First-principles data

Task: estimate the r²SCAN+rVV10 result for the reaction Rh(acac)3 → C15H20O6Rh* + H* (by C-H scission; Rh(acac)3 = tris(acetylacetonato)rhodium) at a full inhibitor layer of aniline (bound by aniline → C6H6N* + ½ H2; 1.9 per nm²) on bare Ru(0001) (1.57 nm² cell).
Answer: Bader charge of the reacting Ru atom at the transition state 0.09 e, Bader charge of the reacting C atom at the transition state -0.10 e and Bader charge of the reacting H atom at the transition state -0.03 e